Calculated properties

Crystal	System	Theory	μ(R = 1.3 Å) [D]	μ(R = 1.4 Å) [D]	μ(R = 1.5 Å) [D]	μ(R = 1.6 Å) [D]
O–Na pair (neutral atoms, isolated)	most stable electronic state found, plus sign indicates excess positive charge on the Na side	scalar-relativistic r2SCAN	5.70	5.96	6.23	6.54